Calculated properties

- the reaction MoH2Cp2* + H* → MoH2(Cp)* + CpH* on Mo(110) precovered with 4.6 H per nm², 1.75 nm² cell: rev-vdW-DF2 (remark: this method missed its lab check on clean surfaces' barriers; the barrier may be too low, as DFT didn't follow the whole path; DFT didn't follow the whole path) reaction barrier referenced to the separately adsorbed reactants 1.16 eV
- elementary step CCHCHCHC(C)CHC* + O* → CCHC(C)CHCCHC* + OH* on Ru(10-11): optB88-vdW//rev-vdW-DF2 (remark: the same calculation in rev-vdW-DF2 missed its lab check) reaction barrier referenced to the separately adsorbed reactants 1.46 eV
- reaction Ir(MeCp)(chd)* + O* → Ir(cyclo[C(CH2)CHCHCHCH])(chd)* + OH* on Ir(111) precovered with 7.4 O per nm², 1.61 nm² cell, chd: 1,3-cyclohexadiene: optB88-vdW//rev-vdW-DF2 (remark: the same calculation in rev-vdW-DF2 missed its lab check on clean surfaces' barriers; an adsorbed state may be short-lived) reaction barrier referenced to the separately adsorbed reactants 1.06 eV
- the reaction cyclo[CH(O)CHCH2CH2CHCH]* + O* → cyclo[CH(O)CHCH2CHCHCH]* + OH* on Rh(211): rev-vdW-DF2 (remark: this method missed its lab check) reaction barrier referenced to the separately adsorbed reactants 0.97 eV